Simulation summary

Within r2SCAN+U shifted to the HSE06 gap, tetragonal MoUK₂O₆ [I4/mmm, No. 139] is found to have a η_max of an ideal 0.5 μm thick solar cell (direct transitions only) of 22.1 %.
Within r2SCAN shifted to the HSE06 gap, cubic Ba₂YbCmO₆ [Fm3̄m, No. 225] is found to have a η_max of an ideal 0.5 μm thick solar cell (direct transitions only) of 24.9 %.
cubic VNpBa₂O₆ [Fm3̄m, No. 225] was studied in r2SCAN shifted to the HSE06 gap, where its η_max of an ideal 0.5 μm thick solar cell (direct transitions only) equals 19.7 %.